First-principles data

Calculations on the (0 0 1) face of LiBa2ScO4 in P4/mmm, tetragonal with r²SCAN yield a workfunction of 1.9 eV.
With r2SCAN+rVV10, we obtain for LaScIr in P4/nmm, tetragonal a theoretical density of 8.86 g/cc, a signed distance to the hull of all other phases (positive above) of 15 meV/atom, an atomization energy per atom of 6.08 eV/atom and an electronic DOS g(EF) of 1.06 per eV per atom.
Calculations on In3AsP2 in Cc, monoclinic with HSE06 yield a calculated minimum direct energy gap of 1.00 eV and a calculated energy gap including spin-orbit interaction of 0.94 eV.
Calculations on NaGa3Ge in I4mm, tetragonal with r2SCAN+rVV10 yield a total magnetic moment per atom of 0.0 μB per atom.
Calculations on eta-carbide-type Mo3Co3N with PBEsol (remark: the magnetic order is undecided) yield a largest local moment of 0.80 μB, a magnetization of 0.27 T, a modulus of the electron spin polarization P(EF) of 8 % and an E(lowest non-FM order) − E(FM) of 3 meV per magnetic atom.
Calculations on a neutral Te vacancy in In4SnTe7 in Pmn21 with r2SCAN+rVV10 yield a change in net spin moment caused by a single vacancy of 0.00 μB.
Experiment gives BaPo (Fm-3m) a density of 6.3 g/cm³ (halite type). Calculations on BaPo in Fm-3m with HSE06 yield a calculated minimum direct energy gap of 2.58 eV, a calculated energy gap including spin-orbit interaction of 1.29 eV, a theoretical density of 6.19 g/cc and a signed distance to the hull of all other phases (positive above) of -269 meV/atom.
Calculations on Cu3SiO4 in I-42m, tetragonal with r2SCAN+U yield a formation energy per atom of -1.5 eV/atom.
With r2SCAN+rVV10, we obtain for MgCr2F12 in R-3, rhombohedral (remark: the magnetic order is undecided) a total magnetic moment per atom of 0.1 μB per atom.
Calculations on the (0001) face of MgC2S2O6F6 in R-3, rhombohedral with r2SCAN+rVV10 yield an electron affinity at the semilocal level of 0.65 eV and a semilocal IP of 8.32 eV.
With r²SCAN, we obtain for the (0001) surface of Pd20Te7 in R-3 a workfunction of 4.7 eV.
With RPBE, we obtain for the (01-11) face of InSnSb in P3m1, trigonal a surface formation energy of 0.2 J m⁻².
With DD-r2SCANH with spin-orbit coupling, we obtain for Ga3AlO6 in P-1 an Eg^dir − Eg (DD-r2SCANH) of 0.02 eV.
With r²SCAN, we obtain for a neutral S monovacancy in Cu6Zn3As4S12 in P1, triclinic a change in net spin moment caused by a single vacancy of 0.00 μB.
Calculations on ordered Mg0.25Cd0.25Zn0.5Se in I-4, tetragonal with HSE06 yield a total magnetic moment per atom of 0.0 μB per atom.
Calculations on Th4Pd15Zn in P4/mmm, tetragonal with BEEF-vdW yield a cell volume per atom of 18 Å³ per atom.
Calculations on a neutral C monovacancy in Th2Mo2C3 in C2/m, monoclinic with r²SCAN yield a change in net spin moment caused by a single vacancy of 0.00 μB.
Experimentally, BaTiO3 (P4mm) has a formation enthalpy of -1653 kJ/mol (298 K). With r²SCAN, we obtain for hexagonal BaTiO3 a formation energy per atom of -3.4 eV/atom.
With r²SCAN, we obtain for the (1 1 0) face of CsCl-type RhGa (remark: on (110), with the saddle 0.39 eV below the gas) a DFT-r2SCAN reaction barrier for H2 dissociation starting from the free molecule and clean surface of 0 eV.
Calculations on the (111) surface of Sc5Si6 in Cmmm with r²SCAN yield a surface formation energy of 1.2 J m⁻².
Calculations on LiTlCdSe3 in Cm, monoclinic with r2SCAN+rVV10 yield a formation energy per atom of -0.7 eV/atom.
With r2SCAN+rVV10, we obtain for KUBr6 in R-3, rhombohedral a modulus of elasticity in shear of 4 GPa and an E of 12 GPa.
With r²SCAN, we obtain for the (01-12) face of Na2TlGdCl6 in R-3, rhombohedral a surface formation energy of 0.2 J m⁻².
With r²SCAN, we obtain for Cs3BAs2 in C2/c a total magnetic moment per atom of 0.0 μB per atom.
Calculations on ordered Bi2Te2.5S0.5 in Cm, monoclinic with r2SCAN+rVV10 yield a formation energy per atom of -0.3 eV/atom.
Calculations on Mo16CoNi31 in Fmm2, orthorhombic with r²SCAN (remark: the magnetic order is undecided) yield a largest local moment of 1.22 μB, a magnetization of 0.00 T, a modulus of the electron spin polarization P(EF) of 0.00 % and an E(lowest non-FM order) − E(FM) of -2 meV per magnetic atom.
Calculations on a neutral O monovacancy in 9M-BaIrO3 with r²SCAN yield a change in net spin moment caused by a single vacancy of 0.15 μB.
Calculations on YPd8 in I4/mmm with r²SCAN yield a theoretical density of 10.89 g/cc, a signed distance to the hull of all other phases (positive above) of 3 meV/atom, an atomization energy per atom of 4.50 eV/atom and an electronic DOS g(EF) of 1.05 per eV per atom.
With HSE06, we obtain for SiPN3 in P2_1, monoclinic a formation energy per atom of -0.7 eV/atom.
With HSE06, we obtain for Be31CrO32 in Cm, monoclinic a calculated energy band gap of 3.3 eV.
Calculations on hexagonal GdInO3 (carriers: electrons) with HSE06 (remark: without spin-orbit coupling) yield an effective mass m* of electrons along the axis of smallest mass from the HSE06 hybrid functional of 0.39 m₀, a maximum eigenvalue of the electron effective mass tensor at the HSE06 level of 0.42 m₀, an assured electron density-of-states effective mass (HSE06) of 0.31 m₀, an electron Fermi-surface complexity factor calculated with the HSE06 hybrid functional of 0.7, an assured electron Fermi-surface complexity factor Nv*K* at the HSE06 level of 0.7 and a minimum vertical separation between the two lowest conduction bands near the CBM (HSE06) of 0.92 eV.
Calculations on YMn2GeSi in I4mm with r²SCAN yield a largest local moment of 3.36 μB, a magnetization of 0.00 T, a modulus of the electron spin polarization P(EF) of 0.00 % and an E(lowest non-FM order) − E(FM) of -44 meV per magnetic atom.